DFT results

HfSnS4 in No. 164 by PBE0 => theoretical bandgap energy 2.47 eV
alpha-Hg2MoO4, +2.4% uniaxial deformation along [001] by HSE06@PBE => theoretical bandgap energy 2.57 eV